| Formula | Space group | Case | Method | Remark | Longitudinal spring constant between arsenic and its nearest oxygen atom among the neighbors of its relaxed and initial positions [eV/Å²] | As–O stretching force constant for the 2nd nearest O atom among the neighbors of As and of its initial site [eV/Å²] | Longitudinal spring constant between arsenic and its 3rd nearest oxygen atom among the neighbors of its relaxed and initial positions [eV/Å²] | Longitudinal spring constant between arsenic and its nearest gallium atom among the neighbors of its relaxed and initial positions [eV/Å²] | As–Ga stretching force constant for the 2nd nearest Ga atom among the neighbors of As and of its initial site [eV/Å²] | Longitudinal spring constant between arsenic and its 3rd nearest gallium atom among the neighbors of its relaxed and initial positions [eV/Å²] |
|---|---|---|---|---|---|---|---|---|---|---|
| alpha-gallium oxide | R-3c | As_O, net charge +5, off-centre As in the optimised geometry, akin to an interstitial with an adjacent vacancy | DFT-r2SCAN | rough, as a distortion around the defect is nearly unstable | 23.4 | 18.1 | 0.4 | 5.2 | 2.4 | 1.9 |